* Hf2ZrAl [Pmm2], +0.8% biaxial strain in the (010) plane: PET-MAD-S 1.6 (machine-learned potential) total energy per atom referenced to zero strain 1.704 meV atom⁻¹, avg. in-plane stress (+ = tension) 1.462 GPa
* Al4Se3S [P3m1], -1% uniaxial strain along [11-20]: PET-OMAD-S+D3(BJ) (machine-learned potential) total energy per atom referenced to zero strain 0.617 meV atom⁻¹, uniaxial tensile stress (negative in compression) -0.880 GPa